Calculated properties

Compound	Space group	Method	E_mix (ref. Cu2ZnGeS2Te2 and Cu2ZnGeS2Se2, both C2) [meV/atom]
Cu4Zn2Ge2S4Te3Se	P1	PBEsol	6.230